Calculated properties

Compound  Space group  System  Theory  Remark  Result
trigonal Ta2Sn2S7Se  P3m1  neutral Ta-on-Sn antisite defect (Ta_Sn) (site 2 of 2), periodic cell with 48 atoms  TASK  -  density of states within about 0.4 eV of the Fermi level 0.326 states/eV per atom
monoclinic Ca3Au2Ga7  C2/m  neutral H interstitial (H_i), 36-atom supercell, referenced to the pure elements  PET-OMat-S (machine-learned potential)  -  formation energy 0.4 eV
Ca3PdAl3Ge2  P31m  Ga substituting for Ge, 1 in 6  PET-OMat-S (machine-learned potential)  -  substitution energy 0.6 eV
Nb3MoAl2C2  P3m1  -  PBEsol  -  density of states within about 0.2 eV of the Fermi level 0.388 states/eV per atom; shear modulus (Hill average) 125.0 GPa; Young's modulus (Hill average) 307.5 GPa; elastic constant C11 342.9 GPa; elastic constant C12 94.38 GPa; elastic constant C13 131.8 GPa
CaMgP  I4/mmm  (100) surface, 6.1 Å film  MACE-MPA-0 (machine-learned potential)  -  surface energy 0.8 J/m2
OII-HfO2  -  Cu substitutional on Hf (Cu_Hf), 25% Cu-doped  r2SCAN  -  net spin moment of the cell 1 μB; largest spin moment on one atom 0.522 μB
Ta2V3Mo  R-3m  Zr substituting for V, 1 in 12  HSE06  doubtful: the average over energy may be far from the value at the Fermi level itself, and can even change the other way  density of states within about 0.4 eV of the Fermi level 0.549 states/eV per atom
rock-salt YSb  -  (001) face, t_film = 12.2 Å  r2SCAN  -  density of states within about 0.2 eV of the Fermi level 0.072 states/eV per atom